MACE-MPA-0 (machine-learned potential) run on ZnCuSrGe₂ (P4/nmm) finished: lowest optical phonon at the zone centre (negative if imaginary) = 28.12 cm⁻¹
MACE-MPA-0 (machine-learned potential) run on Ag₂NaAsO₄ (I4̄2m) finished: lowest optical phonon at the zone centre (negative if imaginary) = 37.56 cm⁻¹
PET-OMat-S (machine-learned potential) run on GaMnSi (I4/mmm) finished: lowest optical phonon at the zone centre (negative if imaginary) = 79.84 cm⁻¹
PET-OMAD-S (machine-learned potential) run on Ga₂AuMgBa (Imm2) finished: lowest optical phonon at the zone centre (negative if imaginary) = 65.84 cm⁻¹
GGA-PBEsol run on YScIrZn (F-43m) finished: lowest optical phonon at the zone centre (negative if imaginary) = 81.02 cm⁻¹
GGA-PBEsol run on Ni₄GeSi₃ (Pmn2₁) finished: lowest optical phonon at the zone centre (negative if imaginary) = 118.6 cm⁻¹
GGA-PBEsol run on La6SbBi5 (C2/m) finished: lowest optical phonon at the zone centre (negative if imaginary) = 53.21 cm⁻¹
GGA-PBEsol run on Ni₂MgP₂ (I4/mmm) finished: lowest optical phonon at the zone centre (negative if imaginary) = 131.6 cm⁻¹
EAM (force field) run on CuAg₃ (R3̄m) finished: lowest optical phonon at the zone centre (negative if imaginary) = 55.45 cm⁻¹
GGA-PBEsol run on ZnRhRuV (F4̄3m) finished: lowest optical phonon at the zone centre (negative if imaginary) = 183.4 cm⁻¹
SevenNet-l3i5 (machine-learned potential) run on SnSrF₆ (Fm3̄m) finished: lowest optical phonon at the zone centre (negative if imaginary) = -53.22 cm⁻¹
GGA-PBEsol run on CsClF (I4/mmm) finished: lowest optical phonon at the zone centre (negative if imaginary) = 35.98 cm⁻¹
GGA-PBEsol run on Ag₃Sc₂ (I4/mmm) finished: lowest optical phonon at the zone centre (negative if imaginary) = 92.66 cm⁻¹
GGA-PBEsol run on RuTi₅ (P6₃/mmc) finished: lowest optical phonon at the zone centre (negative if imaginary) = 87.33 cm⁻¹
PET-OMat-S (machine-learned potential) run on Mg2YAu2 (I4/mmm) finished: lowest optical phonon at the zone centre (negative if imaginary) = 61.93 cm⁻¹
MACE-MPA-0 (machine-learned potential) run on SrPtTeO6 (P312) finished: lowest optical phonon at the zone centre (negative if imaginary) = 113.8 cm⁻¹